Simulation summary

CsAgBr2 in #129 by DSH+SOC → calculated E_gap 4.75 eV